Formula  Symmetry  System  Method  Remark  Highest Γ-point phonon frequency [cm-1]
Cs2CaCdSb2  P-4m2  -  N12  without LO-TO splitting  191
orthorhombic Fe3PtB2  Fmm2  at the lattice parameters of Fe3NiB2  DFT-PBEsol  without LO-TO splitting  645
tetragonal CdAs2  I4122  -  hybrid DFT (HSE06)  without LO-TO splitting  265
In2Al3As4Sb  R3m  on the lattice of In2Al3P4Sb  DFT-PBEsol  without LO-TO splitting  399
cubic MgTiNi2  Fm-3m  -  DFT (LDA)  without LO-TO splitting  345
orthorhombic Ba2AlAu  Amm2  -  DFT-PBEsol  without LO-TO splitting  274
tetragonal B5N2P2As  I-4m2  P = 2.5 GPa  DFT-PBEsol  without LO-TO splitting  926
Ni2S  Cmcm  on the lattice of Ni2Se  r2SCAN+rVV10  without LO-TO splitting  363
triclinic Zn2SnSiBiAs3  P1  -  DFT-PBEsol  without LO-TO splitting  359
tetragonal TaNi2Si2  I4/mmm  -  DFT-PBEsol  without LO-TO splitting  562
tetragonal Ti2Mg  I4/mmm  -  hybrid DFT (HSE06)  without LO-TO splitting  304
NaCaScF6  P3  -  vdW-DF2  without LO-TO splitting  425
CuAuCdSnTe4  I-4  -  DFT (r2SCAN)  without LO-TO splitting  180
zinc-blende MgSe  F-43m  +0.75% biaxial strain in the (111) plane  PBEsol+D3  without LO-TO splitting  287
tetragonal CdIn2Se4  P-42m  -  DFT-PBEsol  without LO-TO splitting  210
orthorhombic NiAl  Pmmn  -  hybrid DFT (HSE06)  without LO-TO splitting  355